formula & space group & theory & shear modulus (Hill average) [GPa] & Young's modulus (Hill average) [GPa] & elastic constant C11 [GPa] & elastic constant C12 [GPa] & elastic constant C13 [GPa] & observed \\
\hline
2H-WSe2 & P63/mmc & GFN1-xTB (tight binding) & 40.06 & 96.71 & 183.2 & 24.12 & 11.93 & WSe2 (P63/mmc): Young's modulus = 258.6 GPa (monolayer) \\